Computed values

Formula	Space group	Case	Functional	Result
KCu2S2	P-3m1	-	DFT-r2SCAN	lowest principal plasma energy 1.13 eV; total solar absorptance of a smooth, flat surface 64 %; intermediate-to-maximum principal plasma frequency ratio 1
Cu3S2	P63/mmc	-	DFT-r2SCAN	lowest principal plasma energy 2.26 eV; total solar absorptance of a smooth, flat surface 57 %; T_vis (daylight, 200 nm thick film) 7 %; optical reflectivity at a wavelength of 633 nm 13 %; plasmonic quality factor −ε1/ε2 at 633 nm 0.00; difference in reflectivity between polarization directions at a wavelength of 633 nm 9 points
NaCaTa2O6	Cmmm	-	r2SCAN+rVV10	lowest principal plasma energy 3.54 eV; total solar absorptance of a smooth, flat surface 50 %; plasmonic quality factor −ε1/ε2 at 633 nm 0.00; optical reflectivity at a wavelength of 633 nm 25 %
Cu3S8	R-3	wavelength: 633, thickness: 200	DFT-PBEsol	lowest principal plasma energy 4.12 eV; intermediate-to-maximum principal plasma frequency ratio 1; optical reflectivity at a wavelength of 633 nm 21 %; plasmonic quality factor −ε1/ε2 at 633 nm 0.00; CIELAB lightness 47; a* value 12
Cs2AgCl4	I4/mmm	-	DFT-r2SCAN	lowest principal plasma energy 0.24 eV; total solar absorptance of a smooth, flat surface 72 %; plasmonic quality factor −ε1/ε2 at 633 nm 0.00; optical reflectivity at a wavelength of 633 nm 5 %; T_vis (daylight, 10 nm thick film) 90 %
Ti2O3F	P4/mmm	wavelength: 633, thickness: 10	DFT-PBEsol	lowest principal plasma energy 2.09 eV; transparency bandwidth above the lowest plasmon energy 0.66 eV; optical reflectivity at a wavelength of 633 nm 44 %; plasmonic quality factor −ε1/ε2 at 633 nm 0.00; CIELAB lightness 42; a* value 38
rutile tantalum dioxide	P42/mnm	-	DFT-r2SCAN	lowest principal plasma energy 3.06 eV; total solar absorptance of a smooth, flat surface 53 %; plasmonic quality factor −ε1/ε2 at 1550 nm 6.24; optical reflectivity at a wavelength of 1550 nm 91 %; difference in reflectivity between polarization directions at a wavelength of 1550 nm 8 points; intermediate-to-maximum principal plasma frequency ratio 0.42
CaAu	Pm-3m	wavelength: 633, thickness: 10	DFT-PBEsol	lowest principal plasma energy 6.93 eV; intermediate-to-maximum principal plasma frequency ratio 1; optical reflectivity at a wavelength of 633 nm 43 %; plasmonic quality factor −ε1/ε2 at 633 nm 0.38; CIELAB lightness 70; a* value 0.00
ScZr3Ni2	Fmm2	wavelength: 633, thickness: 10	DFT-PBEsol	lowest principal plasma energy 2.31 eV; intermediate-to-maximum principal plasma frequency ratio 0.91; optical reflectivity at a wavelength of 633 nm 65 %; plasmonic quality factor −ε1/ε2 at 633 nm 0.44; CIELAB lightness 82; a* value 1
CuZn	P213	wavelength: 633, thickness: 10	DFT-PBEsol	lowest principal plasma energy 8.10 eV; intermediate-to-maximum principal plasma frequency ratio 1; optical reflectivity at a wavelength of 633 nm 61 %; plasmonic quality factor −ε1/ε2 at 633 nm 0.39; CIELAB lightness 84; a* value -2
KW2O6	P4/m	wavelength: 633, thickness: 10	DFT-r2SCAN	lowest principal plasma energy 2.41 eV; intermediate-to-maximum principal plasma frequency ratio 0.51; transparency bandwidth above the lowest plasmon energy 1.42 eV; optical reflectivity at a wavelength of 633 nm 25 %; plasmonic quality factor −ε1/ε2 at 633 nm 0.00; CIELAB lightness 35
CaZn2Al2	I4/mmm	wavelength: 633, thickness: 10	DFT-PBEsol	lowest principal plasma energy 6.01 eV; optical reflectivity at a wavelength of 633 nm 59 %; plasmonic quality factor −ε1/ε2 at 633 nm 0.03; CIELAB lightness 83; a* value -5; colour coordinate b* 4